{"formula": "AlTaO4", "sg": "C2/m", "case": "Cl-on-O substitution, site 4i at 0.14 0 0.03", "xc": "DFT-HSE06", "transition level ε(+1/0) measured from the VBM [eV]": 4.77, "transition level ε(+1/0) measured down from the CBM [eV]": 0.97}
{"formula": "trigonal HfMo2O8", "sg": "P-31c", "case": "Cl-on-O substitution, site 12i at 0.05 0.36 0.8", "xc": "r2SCAN+rVV10 with HSE06 band edges", "remark": "further charges may be stable", "transition level ε(+1/0) measured from the VBM [eV]": 3.57, "transition level ε(+1/0) measured down from the CBM [eV]": 1.09}